DFT results

According to r²SCAN, a (10-10) slab of boron oxide-I has a specific surface energy of 0.6 J m-2. As measured, B2O3 (phase not stated) has a mean surface energy of 0.096 J/m² (solid).